Computed values

Task: estimate the r2SCAN meta-GGA result for Be on In's site next to Sn on In's site in zinc-blende InP (F-43m) (charge 0, Cs symmetry, local vibrational mode: the 6th highest of 6, in a phonon gap).
Answer: kinetic energy distribution (KED) fraction for one phosphorus atom 2.32 Å from the defect's beryllium 0.42, mode kinetic energy fraction on the defect Be 0.13, fraction of the mode's kinetic energy on a P atom 2.26 Å from the defect's Be atom (larger fraction of 2 such atoms) 0.12, mode KE fraction on one P at 2.26 Å from defect Be (lower of 2 values) 0.08 and kinetic energy distribution (KED) fraction for one tin atom in the vicinity of the defect 0.02

Q: What does r2SCAN meta-GGA give for a vacancy–phosphorus defect pair (Vac(N)–P(N)) in wurtzite gallium nitride (charge +1, C1 symmetry, local vibrational mode: the highest of 3, in a phonon gap)?
A: The mode kinetic energy fraction on the defect P is 0.72, the kinetic energy distribution (KED) fraction for one gallium atom 2.21 Å from the defect's phosphorus is 0.13, the kinetic energy distribution (KED) fraction for one gallium atom 2.20 Å from the defect's phosphorus is 0.07 and the polar angle θ of the displacement relative to c (defect P) is 23 °.